Computed values

When AgNSc3 (Pm-3m) is calculated with r2SCAN, the shortest Sc–N bond length is 2.21 Å and the shortest Sc–Ag bond length is 3.13 Å.
We ran r2SCAN+rVV10 on Cl5K2Sb (P21/c) and found that its elastic stiffness constant C11 is 36.6 GPa, its elastic stiffness constant C12 is 9.9 GPa, its elastic stiffness constant C13 is 14.0 GPa, its elastic stiffness constant C22 is 26.7 GPa, its elastic stiffness constant C23 is 11.9 GPa and its elastic stiffness constant C33 is 34.6 GPa.
When Ag14MgSb (Amm2) is calculated with r2SCAN, the mean Bader atomic volume of magnesium is 6.2 Å^3, the mean Bader atomic volume of silver is 18.3 Å^3 and the mean Bader atomic volume of antimony is 24.3 Å^3.
When CdI2-type vanadium diiodide is calculated with r2SCAN+U+rVV10, the effective mass of electrons is 2.90 m₀.